Calculated properties

Cu3AuI4 in P-43m, no. 215 by PBEsol -> hole mass (harmonic mean over directions) 0.283 m_e, shear modulus (Hill average) 12.78 GPa, Young's modulus (Hill average) 35.21 GPa, highest zone-centre vibration of the computed cell 150.6 cm⁻¹, energy of mixing from CuI and AuI in the F-43m structure 6.742 meV/atom, Poisson's ratio (Hill average) 0.378
Li2BeZnSb2 in P-4m2, no. 115 by SOGGA -> hole mass (harmonic mean over directions) 0.148 m_e, shear modulus (Hill average) 31.64 GPa, Young's modulus (Hill average) 79.03 GPa, elastic constant C11 99.30 GPa, elastic constant C12 23.07 GPa